First-principles data

According to ωB97M-V//ωB97X-D3(BJ), gaseous Pd(OH)2 (name: dihydroxopalladium) (remark: spin-contaminated) has a change in the cation's energy on relaxing from the neutral's geometry of -0.22 eV.

At the ωB97X-D3(BJ) level, the reactant complex (RC) for MoOCl4 + HOSiH2OSiH2OH → MoO(OSiH2OSiH2OH)Cl3 + HCl in the gas phase (singlet; second reactant: a molecular model of a pair of neighbouring silanols; surface modeled: silica) shows a H-Cl distance (bond that the reaction forms) of 2.94 Å and a H-Cl Mayer bond order (bond that the reaction forms) of 0.00.